DFT results

| formula | symmetry | system | theory | remark | result |
|---|---|---|---|---|---|
| amorphous InGaZnO4 surface with 6.9 OH groups per nm² | - | band of the Mo-O stretch of O bonded to Ga and Mo (mixed with the Ga-O stretch of O bonded to Ga and Mo; bend of OH bonded to two Zn; one mode per cell) at the reacting site before the step O-MoO2Cl* + H2O → O-MoO2(OH)* + HCl (earlier: MoO2Cl2 binds at O-H and loses Cl as HCl), 1.2 nm² cell | DFT (PBEsol) | not checked against measurements; one small patch, and a learned potential made the glass; rough, from few k-points | absolute IR intensity A per cell (E ∥ surface, both directions summed) 770 km/mol |
| amorphous gallium-zinc oxide (5:1 Ga:Zn) | - | Zn atom (bonded to 4 O; 2.22 Å from the defect) at an O vacancy (charge +2; the missing O was bonded to 2 Ga and 1 Zn; nearest metals Zn at 2.2 Å, Ga at 2.4 Å, Ga at 2.9 Å, Zn at 3.3 Å and Ga at 3.3 Å) | DFT (r2SCAN) | such values missed their lab check; a learned potential made the glass; includes a lasting rearrangement of the glass | ⁶⁷Zn NMR quadrupolar coupling parameter C_Q 17.4 MHz; quadrupole asymmetry parameter η 0.65 |
| C_O + H near the interface of amorphous HfO2 on amorphous In2O3 | - | 2.3 Å into the amorphous In2O3 from interface 1 | hybrid DFT (HSE06) | one site in one model; this method missed its lab check | isotropic C-13 hyperfine parameter of the atom with the largest spin population, charge +4 51.8 MHz |
| amorphous In-Ga-Zn oxide (In:Ga:Zn = 3:2:1) | - | O atom (bonded to 1 In, 2 Ga and 1 Zn; 3.38 Å from the defect) at an O vacancy holding one H (charge -1; as H on metal; the missing O was bonded to 2 In, 1 Ga and 1 Zn; nearest metals Ga at 1.6 Å, In at 2.1 Å, In at 2.2 Å, Zn at 2.9 Å and Zn at 3.0 Å) | LAK on r2SCAN geometries | such values missed their lab check; a learned potential made the glass; it may ionize in a larger cell; metals trap two of the electrons, and in HSE06 such forms are almost never as stable as charge +1; the sign means little, as η is near 1 | C_Q(¹⁷O) -1.24 MHz |
| amorphous In-Ga oxide (In:Ga = 1:2) | - | O atom (bonded to 1 In and 2 Ga at 1.85 to 2.26 Å), defect-free, quenched sample 3 | HSE06 on r2SCAN geometries | such values missed their lab check; a learned potential made the glass | C_Q(¹⁷O) 6.24 MHz |
| amorphous In-Ga oxide (In:Ga = 2:1) | - | Ga atom (with a share of the trapped electrons; neighbours O at 1.84, 1.86 and 1.94 Å; nearest metal In at 2.58 Å; 1.94 Å from the defect) at an O vacancy holding one H (charge -1; as H on metal; the missing O was bonded to 2 In and 2 Ga; nearest metals In at 1.9 Å, Ga at 1.9 Å, Ga at 2.1 Å, In at 2.6 Å and Ga at 3.5 Å) | DFT (r2SCAN) | a learned potential made the glass; metals trap two of the electrons, and in HSE06 such forms are almost never as stable as charge +1 | s-electron gain inside the atomic sphere vs. the same atom with no defect 0.08 |
| a 6-atom Zn cluster on Ir(111) | - | lowest heaped or upright form | r2SCAN+rVV10 | - | shortest Zn-Zn distance in the cluster 2.45 Å; shortest interatomic distance to Ir in the surface 2.51 Å; sum of the Bader charges of the cluster atoms 1.70 e; total Hirshfeld spin moment of the cluster 0.0 μB; energy to detach the cluster from the support with its shape held frozen (positive if bound) 11.48 eV |
| SiMe4 adsorbed on hydroxylated monoclinic HfO2(001), with 7.6 bridging OH per nm² | - | coverage 0.95 per nm², intact | r2SCAN+rVV10 | - | deformation energy of the surface 0.02 eV; adsorbate preparation energy 0.01 eV; interaction energy between the deformed adsorbate and the deformed surface -0.56 eV; non-local van der Waals contribution to the adsorption energy -0.34 eV |
| second transition state in the aqueous cleavage of the Si-O bond of Si(CH3)2(OH)-OSiH3 (a cluster model of a low-k organosilicate) by F⁻ with NH4⁺ | - | 3 further explicit waters, etchant at 1 mol/L, its parts already together, associative path; at this point: Si-O breaks | B3LYP-D4/C-PCM | - | Si–O distance to the leaving group 2.268 Å; imaginary frequency magnitude 122 cm^-1 |
| Si0.5Ge0.5(100) with OH and H coadsorbed at the Si and Ge sites, respectively, of every dimer, on alternate sides of the row | - | O atom (bonded to Ru; one of 2 alike) of intact adsorbed RuO4, coverage 0.82 per nm² | r2SCAN on r2SCAN+rVV10 geometries | one random arrangement of the alloy; at best metastable, as a reacted form is lower; a bond of the surface opens | ground-state q_Bader(O) -0.62 e |
| wurtzite GaN | P6_3mc | substitutional Au on the Ga site, charge -1, spin 1/2, about C3v symmetry, nucleus: Ga with 4 N at 1.95 to 1.96 Å, 5.15 Å from the atom with the most spin | hybrid DFT (HSE06) | - | ⁶⁹Ga quadrupolar coupling constant CQ 0.43 MHz; integrated spin magnetization in the atom's Voronoi volume 0.004 electrons; atomic s spin population ρs (PAW sphere) 0.001 electrons; local p-channel spin population (PAW-sphere projection) 0.002 electrons |
| dissociation of SiBrCl3* into SiCl3* and Br* on the Si-terminated HfSi(210) surface (lattice parameters b < c < a) | - | - | harmonic transition-state theory on optB88-vdW//rev-vdW-DF2 | the same calculation in rev-vdW-DF2 missed its lab check on barriers; the path may rise further; only an estimate, as no saddle converged | log10(k1/s⁻¹), forward step, T = 200 °C 11.0; log10(k1/s⁻¹), forward step, T = 300 °C 11.3; log10(k1/s⁻¹), forward step, T = 400 °C 11.5; log10(k_rev/s⁻¹) at 300 °C, per site at unit coverages -8.8; log10 γ at 300 °C, γ = reaction probability per gas-surface collision 0.0 |
| amorphous phase of In-Ga-Zn-O with 2:3:1 cation stoichiometry | - | In atom (bonded to 5 O; 3.10 Å from the defect) at an O vacancy holding two H (charge 0; as two H on metals; the missing O was bonded to 1 In and 2 Ga; nearest metals In at 1.9 Å, Ga at 2.0 Å, Ga at 2.5 Å, Ga at 3.2 Å and Ga at 3.6 Å) | LAK on r2SCAN geometries | such values missed their lab check, which had only other elements; a learned potential made the glass; includes a lasting rearrangement of the glass | ¹¹⁵In quadrupolar coupling constant C_Q 173 MHz |
| TaN | P-62m | Fe interstitial migration | optB86b-vdW on r2SCAN geometries | not checked against measurements; may not be converged with the cell's size; a lower path may be missing | solution energy at the highest saddle point, relative to bulk Fe 7.46 eV |
| Si2Cl6 adsorbed on the Si-terminated TaSi2(10-12) surface precovered with 11.8 Si atoms/nm² | - | 1.53 nm² cell | rev-vdW-DF2 | - | adsorbate net charge from Bader charge analysis -0.08 e; ΔΦ_ads -0.09 eV; highest harmonic vibrational frequency of the adsorbate 581 cm^-1 |
| otherwise clean 2×2 reconstruction of the InP(111)A face | - | reaction Cl* → Cl(g) (desorption of a radical) at a surface In atom, a neighbouring P bears nothing, 1.80 nm² cell | r2SCAN+rVV10 | - | Cl–In bond length before bond breaking 2.40 Å |
| bimolecular gas-phase exchange HfI4 + In(CH3)3 → Hf(CH3)I3 + In(CH3)2I | - | - | ωB97M-V//ωB97X-D3(BJ) | not checked against measurements | enthalpy change of the reaction at 298 K -14.5 kJ/mol; molar Gibbs energy change on reaction at 100 °C and a pressure of 1 bar -20.6 kJ/mol; molar Gibbs energy change on reaction at 200 °C and a pressure of 1 bar -22.9 kJ/mol; molar Gibbs energy change on reaction at 300 °C and a pressure of 1 bar -25.5 kJ/mol; molar Gibbs energy change on reaction at 400 °C and a pressure of 1 bar -28.2 kJ/mol |
| Mo(110), with half a layer of O in threefold hollows (2×1) | - | Cl atom (bonded to 3 Mo of the surface) of reacted ClF3 (split into Cl (on Mo) and 3 × F (on Mo)), coverage 0.89 per nm² | PBEsol ΔSCF on r2SCAN+rVV10 geometries | its lab check passed, but had no case like this; other products may be lower | Cl 2p3/2 binding energy (referenced to the Fermi level, calibrated to one measured line) 198.84 eV |
| initially bare CoSi2(111), ending in a Si-Co-Si trilayer, after adsorbing 16.4 Cl per nm² | - | 1.10 nm² cell | rev-vdW-DF2//r2SCAN+rVV10 | a rebuilt layer, which a real surface needn't reach; r2SCAN+rVV10's magnetism here may be an artefact | work function 5.87 eV; work function change relative to the unmodified surface 0.57 eV |
| amorphous phase of In-Ga-Zn-O with 1:4:1 cation stoichiometry | - | O atom (bonded to 1 In and 2 Ga at 1.90 to 2.18 Å), defect-free, quenched sample 5 | HSE06 on r2SCAN geometries | such values missed their lab check; a learned potential made the glass | C_Q(¹⁷O) 4.60 MHz |
| single La impurity atom in a bond-switched amorphous SiO2 network at ordinary density | - | charge 0, mean over cells' lowest sites | DFT (r2SCAN) | not checked against measurements; the glass is a bond-switching model | dissolution energy relative to bulk La 0.34 eV; solution energy with a gas-phase La atom as reference -3.59 eV |
| MoSi2(110) surface step SiBr3Cl(a) → SiBr3(a) + Cl(a) (tetragonal phase, Mo/Si-terminated) | - | - | rev-vdW-DF2 | not checked against measurements | ΔrE for separately adsorbed species -0.44 eV |
| interstitial H near the a-Al2O3/a-Si3N4 interface | - | 4.6 Å into the amorphous Al2O3 from interface 1, bonded to 1 O at charge +1, bonded to 1 Al at charge -1, Fermi level at the VBM of amorphous Si3N4, against H2 molecules | HISS | one site in one model; the H stays a proton, with its electrons on the stack's own atoms; not checked against measurements | E^f (q = 0) 1.82 eV |
| α-cristobalite SiO2(101) with single silanols (one OH per surface Si) at 4.9 per nm² | - | reaction O-Co(C5H5)* + H2S → O-Co(SH)* + CpH (co-reactant's ligand exchange; following O-H* + CoCp2 → O-Co(C5H5)* + CpH; the grafted Co is bonded to one O and one OH of the surface), 1.63 nm² cell | r2SCAN+rVV10 | the reference surface isn't in its lowest form | ZPE correction to the activation barrier, relative to the adsorbed state -0.05 eV |